DFT results

crystal; case; functional; remark; Et − Ev (+3/+2), a-Si3N4 [eV]
V_N near the interface of SiO2 and Si3N4, with SiO2 on top; layer: amorphous Si3N4, distance from interface 2: 6.2 Å, bonded atoms: 3 Si; DFT (r2SCAN); "one site in one model; a metastable level in HSE06; the glass itself may hold the carrier; includes a wider rearrangement of the stack; not converged with the cell's size; the same calculation in HSE06 missed its lab check"; 0.21